DFT results

When a single Rh adatom at an A step (with a square microfacet), with Ni in every second site of its edge, of Rh(111) is calculated with transition-state theory on r²SCAN+rVV10 with PBEsol's prefactor (remark: this method missed its lab check on barriers; the slab's magnetism may be an artefact; the added element's arrangement is assumed; only a scale, as the barrier is under 3 kT), the rate per path of hopping on the terrace (400 °C) is 1.5e+11 s⁻¹.
We ran transition-state theory on PBEsol with r²SCAN+rVV10's prefactor on an isolated Cu adatom at an Sn-alloyed A-type step edge on Cu(111) (Sn in alternate edge sites) (remark: the same calculation in r2SCAN+rVV10 missed its lab check on barriers; the adatom is metastable, as it's lower once it enters or rearranges the surface; the added element's arrangement is assumed; only a scale, as the barrier is under 3 kT) and found that its rate per path of hopping on the terrace (25 °C) is 1.5e+11 s⁻¹, its rate per path of hopping on the terrace (100 °C) is 2.5e+11 s⁻¹, its rate per path of hopping on the terrace (250 °C) is 4.5e+11 s⁻¹ and its rate per path of hopping on the terrace (400 °C) is 6.3e+11 s⁻¹.
We ran transition-state theory on RPBE with PBEsol's prefactor on an isolated Ir adatom at an Ni-alloyed A-type step edge on Ir(111) (Ni in alternate edge sites) (remark: the same calculation in r2SCAN+rVV10 missed its lab check on barriers; the adatom is metastable, as it's lower once it enters or rearranges the surface; the added element's arrangement is assumed) and found that its rate per path of hopping on the terrace (25 °C) is 6000 s⁻¹, its rate per path of hopping on the terrace (100 °C) is 340000 s⁻¹, its rate per path of hopping on the terrace (250 °C) is 3.4e+07 s⁻¹ and its rate per path of hopping on the terrace (400 °C) is 4.3e+08 s⁻¹.
We ran transition-state theory on RPBE with r²SCAN+rVV10's prefactor on a single Ag adatom at a close-packed step of W(110) (remark: the same calculation in r2SCAN+rVV10 missed its lab check on barriers) and found that its rate per path of hopping on the terrace (25 °C) is 2.9e+09 s⁻¹, its rate per path of hopping on the terrace (100 °C) is 9.3e+09 s⁻¹ and its rate per path of hopping on the terrace (250 °C) is 3.5e+10 s⁻¹.
We ran transition-state theory on PBEsol on a lone Cu adatom on stepped Ru(0001) at the B step (triangular microfacet) (remark: the same calculation in r2SCAN+rVV10 missed its lab check on barriers) and found that its rate per path of hopping on the terrace (25 °C) is 1.2e+10 s⁻¹ and its rate per path of hopping on the terrace (100 °C) is 3.3e+10 s⁻¹.